Calculated properties

compound & symmetry & system & functional & E$_{strain}$ [meV per atom] & longitudinal stress in uniaxial tension (+) or compression (−) [GPa] \\
\hline
kochkarite (PbBi4Te7) & P-3m1 & +1.6% uniaxial strain along [11-20] & GFN1-xTB (tight binding) & 0.801 & 0.551 \\
monoclinic ZrGeSi & C2/c, No. 15 & [001] axis strained uniaxially by -2.4% & PET-OMat-S (machine-learned potential) & 7.308 & -5.529 \\